Computed values

At the DFT (LDA) level, the (110) surface plane of thortveitite-type scandium pyrogermanate (15.4 Å thin film) shows an ionization potential of 7.59 eV. At the DFT-r2SCAN level, the (11-20) surface plane of NiPdK$_{2}$H$_{6}$ (space group P-3m1) (5.6 Å thin film) shows an ionization potential of 2.17 eV. At the DFT-HSE06 level, the (100) surface of BaHAt (space group P4/nmm) (9.4 Å film) shows an ionization potential of 5.11 eV. According to DFT-HSE06, the (110) surface of Cd2OTe (space group I-42d) (6.1 Å film) has an ionization potential of 5.72 eV. According to DFT-r2SCAN, the (11-20) surface plane of PbHfO$_{3}$ (lead hafnate) (space group R-3) (11.3 Å thin film) has an ionization potential of 6.28 eV. According to DFT-HSE06, a (11-20) slab of BeK$_{2}$Rb$_{2}$As$_{2}$ (roughly 8 angstroms thick, using the ordered phase's crystallographic axes, outermost beryllium atoms replaced by magnesium) has an ionization potential of 3.18 eV. According to DFT-HSE06, an atomically thin sheet of calcium manganese chloride CaMnCl6 (space group C2) (N = 2 layers) has an ionization potential of 8.75 eV. At the DFT-PBEsol level, a (110) slab of PdBaTe (~11 Å thick, indexed on the ordered crystal's axes) shows an ionization potential of 3.48 eV. According to DFT-PBEsol, the (110) surface plane of AuCsSe$_{3}$ (space group C2/c) (11.0 Å thin film) has an ionization potential of 5.09 eV. According to r2SCAN+SOC, the (100) surface plane of PbCs$_{2}$F$_{2}$Cl$_{2}$ (space group I4/mmm) (12.2 Å thin film) has an ionization potential of 5.19 eV. At the DFT-PBEsol level, the (11-20) surface plane of SnV$_{2}$O$_{6}$ (space group P-31m) (4.9 Å thin film) shows an ionization potential of 6.74 eV. According to HSEsol, a sheet of Sb6Se2Te7 (space group Cm) (1 layer) (remark: doubtful) has an ionization potential of 5.23 eV. According to DFT-PBEsol, the (11-20) surface plane of PbFrCO$_{3}$F (space group P-6m2) (13.5 Å thin film) has an ionization potential of 5.46 eV. According to DFT-r2SCAN, the (11-20) surface plane of PuCaO$_{4}$ (space group R-3m) (7.7 Å thin film) has an ionization potential of 4.90 eV. At the HISS level, the (001) surface of Sc3Ga2N5 (space group Immm) (7.7 Å film) shows an ionization potential of 3.41 eV. According to DFT-r2SCAN, the (11-20) surface plane of HfZnN$_{2}$ (space group R-3m) (9.9 Å thin film) has an ionization potential of 4.45 eV. At the SCAN+rVV10 level, the (100) surface plane of CrAsTe (space group Pca2$_{1}$) (9.4 Å thin film) shows an ionization potential of 5.07 eV. At the DFT-r2SCAN level, the (110) surface plane of Rb$_{2}$SiF$_{6}$ (rubidium hexafluorosilicate) (space group Fm-3m) (8.9 Å thin film) shows an ionization potential of 8.52 eV. At the HISS level, the (11-20) surface plane of InSiO$_{3}$ (space group P-31m) (7.1 Å thin film) shows an ionization potential of 8.45 eV. According to TASK, the (100) surface plane of InSb$_{2}$Se (space group P-1) (8.0 Å thin film) has an ionization potential of 4.99 eV. According to HISS, the (110) surface plane of ReSrF$_{6}$ (space group Fm-3m) (9.2 Å thin film) has an ionization potential of 6.55 eV. According to DFT-HSE06, the (010) surface plane of Ag$_{2}$BaGeS$_{4}$ (space group I222) (10.3 Å thin film) has an ionization potential of 5.88 eV. At the DFT (LDA) level, a (010) slab of ordered Mg$_{0.5}$Hg$_{0.5}$S (~9 Å thick, indexed on the ordered crystal's axes) shows an ionization potential of 5.92 eV. According to DFT-HSE06, the (110) surface plane of Gd$_{2}$Ge$_{2}$O$_{7}$ (gadolinium pyrogermanate) (space group C2/m) (11.1 Å thin film) has an ionization potential of 7.38 eV.